## MoAl4 (space group Cm)
DFT (r2SCAN) results
plasma frequency: 2.04 eV
rms Fermi velocity: 2.56 ×10⁵ m/s
resistivity times mean free path: 35.9 ×10⁻¹⁶ Ω m²
lowest plasma frequency: 1.17 eV
highest plasma frequency: 2.77 eV
resistivity times mean free path along best axis: 22.3 ×10⁻¹⁶ Ω m²

## Sc8Ru2Ag (space group Imm2)
DFT (r2SCAN) results
plasma frequency: 1.76 eV
rms Fermi velocity: 1.82 ×10⁵ m/s
resistivity times mean free path: 32.1 ×10⁻¹⁶ Ω m²
lowest plasma frequency: 1.24 eV
highest plasma frequency: 2.41 eV
resistivity times mean free path along best axis: 18.2 ×10⁻¹⁶ Ω m²

## VFe2B4 (space group Immm)
DFT (r2SCAN) results
plasma frequency: 2.56 eV
rms Fermi velocity: 2.30 ×10⁵ m/s
resistivity times mean free path: 18.6 ×10⁻¹⁶ Ω m²
lowest plasma frequency: 2.05 eV
highest plasma frequency: 3.04 eV
resistivity times mean free path along best axis: 13.2 ×10⁻¹⁶ Ω m²

## Ti3PdN (space group Imma)
DFT (r2SCAN) results
plasma frequency: 2.39 eV
rms Fermi velocity: 2.33 ×10⁵ m/s
resistivity times mean free path: 21.7 ×10⁻¹⁶ Ω m²
lowest plasma frequency: 1.92 eV
highest plasma frequency: 2.81 eV
resistivity times mean free path along best axis: 16.1 ×10⁻¹⁶ Ω m²

## SrLaIr4 (space group F-43m)
DFT (r2SCAN) results
plasma frequency: 3.16 eV
rms Fermi velocity: 2.57 ×10⁵ m/s
resistivity times mean free path: 14.9 ×10⁻¹⁶ Ω m²
spin polarisation of current: 3 %

## WRh4Pt4 (space group P1)
DFT (r2SCAN) results
plasma frequency: 3.78 eV
rms Fermi velocity: 2.79 ×10⁵ m/s
resistivity times mean free path: 10.6 ×10⁻¹⁶ Ω m²
lowest plasma frequency: 3.27 eV
highest plasma frequency: 4.15 eV
resistivity times mean free path along best axis: 9.22 ×10⁻¹⁶ Ω m²

## Sr2Pt3Al5 (space group Ibam)
DFT (r2SCAN) results
plasma frequency: 3.05 eV
rms Fermi velocity: 4.23 ×10⁵ m/s
resistivity times mean free path: 24.1 ×10⁻¹⁶ Ω m²
lowest plasma frequency: 2.52 eV
highest plasma frequency: 3.38 eV
resistivity times mean free path along best axis: 20.0 ×10⁻¹⁶ Ω m²

## ZrRu3Al2 (space group P4/mmm)
DFT (r2SCAN) results
plasma frequency: 5.76 eV
rms Fermi velocity: 5.51 ×10⁵ m/s
resistivity times mean free path: 9.43 ×10⁻¹⁶ Ω m²
lowest plasma frequency: 5.53 eV
highest plasma frequency: 5.87 eV
resistivity times mean free path along best axis: 9.42 ×10⁻¹⁶ Ω m²

## Pd8Au2Ge (space group C2/m)
DFT (r2SCAN) results
plasma frequency: 3.26 eV
rms Fermi velocity: 3.16 ×10⁵ m/s
resistivity times mean free path: 18.4 ×10⁻¹⁶ Ω m²
lowest plasma frequency: 2.51 eV
highest plasma frequency: 3.99 eV
resistivity times mean free path along best axis: 14.3 ×10⁻¹⁶ Ω m²

## ScZnGaGe (space group Pmmm)
DFT (r2SCAN) results
plasma frequency: 6.67 eV
rms Fermi velocity: 8.19 ×10⁵ m/s
resistivity times mean free path: 9.99 ×10⁻¹⁶ Ω m²
lowest plasma frequency: 6.41 eV
highest plasma frequency: 7.13 eV
resistivity times mean free path along best axis: 8.80 ×10⁻¹⁶ Ω m²

## TaAu (space group P4/nmm)
DFT (r2SCAN) results
plasma frequency: 6.53 eV
rms Fermi velocity: 6.49 ×10⁵ m/s
resistivity times mean free path: 8.49 ×10⁻¹⁶ Ω m²
lowest plasma frequency: 5.12 eV
highest plasma frequency: 7.14 eV
resistivity times mean free path along best axis: 7.02 ×10⁻¹⁶ Ω m²

## LaYPd5Ge2 (space group P4/mmm)
DFT (r2SCAN) results
plasma frequency: 3.53 eV
rms Fermi velocity: 4.92 ×10⁵ m/s
resistivity times mean free path: 20.9 ×10⁻¹⁶ Ω m²
lowest plasma frequency: 3.42 eV
highest plasma frequency: 3.59 eV
resistivity times mean free path along best axis: 19.7 ×10⁻¹⁶ Ω m²

## La3Mg2Pt3In (space group Amm2)
DFT (r2SCAN) results
plasma frequency: 3.24 eV
rms Fermi velocity: 3.80 ×10⁵ m/s
resistivity times mean free path: 19.1 ×10⁻¹⁶ Ω m²
lowest plasma frequency: 2.38 eV
highest plasma frequency: 4.15 eV
resistivity times mean free path along best axis: 12.0 ×10⁻¹⁶ Ω m²

## Nb4AlC2 (space group Cmcm)
DFT (r2SCAN) results
plasma frequency: 3.36 eV
rms Fermi velocity: 3.76 ×10⁵ m/s
resistivity times mean free path: 17.9 ×10⁻¹⁶ Ω m²
lowest plasma frequency: 2.54 eV
highest plasma frequency: 4.19 eV
resistivity times mean free path along best axis: 11.4 ×10⁻¹⁶ Ω m²

## MgCuAu4Zn2 (space group R-3m)
DFT (r2SCAN) results
plasma frequency: 7.86 eV
rms Fermi velocity: 12.0 ×10⁵ m/s
resistivity times mean free path: 9.98 ×10⁻¹⁶ Ω m²
lowest plasma frequency: 6.77 eV
highest plasma frequency: 8.35 eV
resistivity times mean free path along best axis: 9.00 ×10⁻¹⁶ Ω m²

## RbCoCrTe3 (space group P21/m)
r²SCAN+rVV10 results
plasma frequency: 1.69 eV
rms Fermi velocity: 3.48 ×10⁵ m/s
resistivity times mean free path: 68.4 ×10⁻¹⁶ Ω m²
lowest plasma frequency: 0.19 eV
highest plasma frequency: 2.35 eV
resistivity times mean free path along best axis: 33.0 ×10⁻¹⁶ Ω m²